First-principles data

When triclinic C10H7N3 in P-1, no. 2 (-1.2% isotropic strain within the (010) plane) is calculated with rVV10, the calculated E_gap is 2.02 eV. We ran HSE06 on trigonal Re2Sn3Te10 in P-3m1, no. 164 and found that its calculated E_gap is 0.00 eV. When trigonal V2Ru in P-3m1, no. 164 is calculated with HSEsol, the calculated E_gap is 0.00 eV. When monoclinic CH7N7O4 in Pc, no. 7 is calculated with r²SCAN+D4, the calculated E_gap is 2.64 eV. We ran PBEsol on monoclinic TiW2TaC4 in P2/m, no. 10 and found that its calculated E_gap is 0.00 eV. When rhombohedral Sc4PtNi2Al in R-3m, no. 166 (-1% isotropic strain within the (0001) plane) is calculated with HSE12s, the calculated E_gap is 0.00 eV. We ran HSE12 on Rb2PbSe2 in Ibam and found that its calculated E_gap is 2.20 eV. We ran WC on Cs3H2F in Fmmm and found that its calculated E_gap is 2.52 eV. We ran vdW-DF on hexagonal VSn in P6/mmm, no. 191 (+2% isotropic strain within the (10-10) plane) and found that its calculated E_gap is 0.00 eV. When monoclinic NaScAs2O7 in C2, no. 5 (-1% isotropic strain within the (001) plane) is calculated with PBE0-1/3, the calculated E_gap is 7.51 eV. We ran r2SCAN on monoclinic ordered Li0.5Na0.5BiTe2 in P2/m, no. 10 and found that its calculated E_gap is 1.41 eV. When Li2HgGeS2Se2 in Fmm2 (-1% biaxial strain in the (001) plane) is calculated with HSE06, the calculated E_gap is 2.18 eV. We ran HSE06+D3(BJ) on trigonal ordered GeS0.25Se1.5Te0.25 in P3m1, no. 156 and found that its calculated E_gap is 0.00 eV. When tetragonal AgCuIn2S4 in I-42m, no. 121 (strained +3.38% in shear between [001] and [110]) is calculated with PBEsol+D3(BJ) (remark: doubtful: the gap is so narrow that the bands may be crossed or inverted), the calculated E_gap is 0.12 eV. When tetragonal Cd3WN4 in I-42m, no. 121 is calculated with HSE12s, the calculated E_gap is 2.14 eV. When monoclinic CaTaO2 in C2/m, no. 12 is calculated with PBEsol (remark: doubtful), the calculated E_gap is 0.00 eV.